DFT results

Formula & System & Theory & Remark & Density of states N(E) averaged over approximately E$_F$ ± 0.2 eV [states/eV per atom] \\
\hline
SrAu$_2$Ga$_2$Sn & (11$\bar{2}$0) thin film, thickness ~9 Å, Cu replacing the outermost Au atoms & HSE06 & doubtful & 0.331 \\